crystal	symmetry	system	functional	remark	result
β-gallium oxide	-	carbon in an interstitial position (C(i)), charge +4, Cs symmetry, local vibrational mode: the highest of 4 found about its light atoms, mainly a stretch of O-C	r2SCAN	its lab check passed, but had no case like this; further local modes may be missing	harm. freq. 1432 cm⁻¹; harmonic vibrational wavenumber after ¹²C → ¹³C isotopic substitution of the defect's C 1391 cm⁻¹; ¹⁸O-labelled mode wavenumber in the harmonic approximation (label replacing one ¹⁶O at 1.29 Å from the C of the defect) 1419 cm⁻¹
β-Si3N4(0001) with NH2 and NH coverages of 6.0 and 6.0 nm⁻²	-	band of the N-H stretch of weakly hydrogen-bonded NH bonded to two Si (mixed with the antisymmetric N-H stretch of NH2 bonded to Hf and Si; one mode per cell) at the reacting site after the step N-H* + Hf(NEtMe)4 → N-Hf(NEtMe)3* + HNEtMe, cell area 1.5 nm²	r2SCAN+rVV10	such values missed their lab check in r2SCAN+rVV10; the product may have lower forms	harm. freq. 3519 cm⁻¹; vibrational wavenumber in the harmonic approximation with hydrogen exchanged for deuterium 2573 cm⁻¹
baddeleyite-type hafnium oxide	-	carbon–strontium complex (CO–SrHf), charge +2, at a 3-fold site of O, C1 symmetry, local vibrational mode: the 2nd highest of 3, mainly a stretch of O-C	HSE06 at r2SCAN's lattice	its lab check passed, but had no case like this	harm. freq. 1171 cm⁻¹
alpha-quartz silica	P3_221, #154	carbon–zirconium complex (CSi–ZrSi), charge 0, C1 symmetry, local vibrational mode: the 5th highest of 5, mostly of atoms other than the defect's C, in a phonon gap	r2SCAN	its lab check passed, but had no case like this; the structure may be metastable in r2SCAN; may lie within the host's longitudinal optical band	harm. freq. 907 cm⁻¹; harmonic vibrational wavenumber after ¹²C → ¹³C isotopic substitution of the defect's C 904 cm⁻¹
InGaZnO4 (IGZO)	P2/m, #10	nitrogen–vacancy complex (NO–VIn), Ga and Zn ordered in rows, charge +4, C1 symmetry, local vibrational mode: the highest of 5	r2SCAN	its lab check passed, but had no case like this; the structure may be metastable in r2SCAN	harm. freq. 1494 cm⁻¹; harmonic frequency ω with nitrogen-15 substituted for the defect's nitrogen-14 atom 1459 cm⁻¹; ¹⁸O-labelled mode wavenumber in the harmonic approximation (label replacing one ¹⁶O at 1.23 Å from the N of the defect) 1478 cm⁻¹
gaseous La(SH)⁺	-	doublet, cation of: (sulfanyl)lanthanum	ωB97X-D3(BJ)	-	harmonic vibrational frequency of mode 1 of 3 (ascending order) 349 cm⁻¹; harmonic vibrational frequency of mode 2 of 3 (ascending order) 377 cm⁻¹; harmonic vibrational frequency of mode 3 of 3 (ascending order) 2700 cm⁻¹
H-terminated Si(110) (apart from the reaction site)	-	band of the umbrella of SiH3 bonded to Ge (2 modes per cell) at the reacting site after the step Si2H6(g) → SiH3* + SiH3* (at two bonded surface atoms (bare Ge and bare Ge)), cell area 1.3 nm²	r2SCAN+rVV10	the product may have lower forms	harmonic vibrational frequency (intensity-weighted average) 860 cm⁻¹; vibrational wavenumber in the harmonic approximation with hydrogen exchanged for deuterium 635 cm⁻¹
4H-silicon carbide	-	vanadium substituting for silicon adjacent to hydrogen in an interstitial position, 4H polytype, charge +2, C3v symmetry, local vibrational mode: the only one found about its light atoms, mainly a stretch of C-H	RPBE at r2SCAN's lattice	further local modes may be missing	harm. freq. 3099 cm⁻¹
clean (0001) surface of ruthenium	-	loss peak (mostly the rock of CH3 bonded to N) in the infrared difference spectrum (after less before, reacting groups only, field normal to the surface, 20 cm-1 line width) of the step NMe2* + H* → HNMe2 (earlier: HNMe2 dissociates at a bond to H), cell area 1.0 nm²	r2SCAN+rVV10	such values missed their lab check in r2SCAN+rVV10; the product may have lower forms	harm. freq. 1208 cm⁻¹
2H-tungsten diselenide	-	oxygen substituting for selenium (OSe), 2H polytype, at the measured lattice, charge 0, C3v symmetry, local vibrational mode: the 2nd highest of 3, 2-fold degenerate	RPBE	-	harm. freq. 470 cm⁻¹
gaseous IrH2F	-	name: fluorodihydridoiridium	ωB97X-D3(BJ)	-	harmonic vibrational frequency of mode 1 of 6 (ascending order) 481 cm⁻¹; harmonic vibrational frequency of mode 2 of 6 (ascending order) 520 cm⁻¹; harmonic vibrational frequency of mode 3 of 6 (ascending order) 686 cm⁻¹; harmonic vibrational frequency of mode 4 of 6 (ascending order) 799 cm⁻¹; harmonic vibrational frequency of mode 5 of 6 (ascending order) 2443 cm⁻¹; harmonic vibrational frequency of mode 6 of 6 (ascending order) 2482 cm⁻¹
gaseous WH2F⁻	-	quintet, anion of: fluorodihydridotungsten	ωB97X-D3(BJ)	-	harmonic vibrational frequency of mode 1 of 6 (ascending order) 268 cm⁻¹; harmonic vibrational frequency of mode 2 of 6 (ascending order) 300 cm⁻¹; harmonic vibrational frequency of mode 3 of 6 (ascending order) 482 cm⁻¹; harmonic vibrational frequency of mode 4 of 6 (ascending order) 640 cm⁻¹; harmonic vibrational frequency of mode 5 of 6 (ascending order) 1656 cm⁻¹; harmonic vibrational frequency of mode 6 of 6 (ascending order) 1722 cm⁻¹
zinc-blende GaP	F-43m	interstitial P, charge +1, Cs symmetry, local vibrational mode: the 6th highest of 6 found about its light atoms, mostly of atoms other than the defect's P, in a phonon gap	r2SCAN	its lab check passed, but had no case like this; further local modes may be missing	harm. freq. 302 cm⁻¹
dimerized Ge(100) slab (2×1 reconstruction, one terminal H per dimer atom)	-	gain peak (mostly the C-H stretch of CH3 bonded to N; the lower in wavenumber of 2 such) in the infrared difference spectrum (after less before, reacting groups only, field normal to the surface, 20 cm-1 line width) of the step Ge-H* + SiMe3(NMe2) → Ge-NMe2* + SiHMe3, cell area 1.3 nm²	r2SCAN+rVV10	the product may have lower forms	harm. freq. 2929 cm⁻¹
alpha-Al2O3	R-3c	C on Al's site next to C on O's site, charge -1, C1 symmetry, local vibrational mode: the highest of 3, shared by the defect's C and C	HSE06 at r2SCAN's lattice	its lab check passed, but had no case like this	harm. freq. 1599 cm⁻¹
wurtzite gallium nitride	-	silicon–hydrogen complex (Si(Ga)–H(i)), charge 0, Cs symmetry, local vibrational mode: the 2nd highest of 11	r2SCAN	-	harm. freq. 1468 cm⁻¹; harmonic wavenumber with deuterium substituted for the hydrogen atom of the defect 1066 cm⁻¹
(10-10) surface of AlN with one NH2 group bonded to each outermost aluminum and one hydrogen atom to each outermost nitrogen	-	band of the symmetric N-H stretch of weakly hydrogen-bonded NH2 bonded to Al and Mo (one mode per cell) at the reacting site after the step N-H* + MoO2Cl2 → N-MoO2Cl* + HCl, cell area 0.9 nm²	PBEsol	the product may have lower forms	harm. freq. 3280 cm⁻¹
h-BN	P63/mmc	C on N's site next to interstitial H, at the measured lattice, charge 0, C3v symmetry, local vibrational mode: the only one, mainly a stretch of C-H	HSE06	-	harm. freq. 2989 cm⁻¹